{"compound": "trigonal Pb2BeO3", "space_group": "P321", "method": "HSE06+D3", "theoretical minimum vertical gap between the valence and conduction bands [eV]": 4.03, "mass per unit volume [g/cm³]": 7.17, "energy relative to competing phases [meV per atom]": 127}
{"compound": "tetragonal Ta2NbCl7", "space_group": "I4/mmm", "method": "r2SCAN+rVV10", "ΔE_f [eV per atom]": -1.53}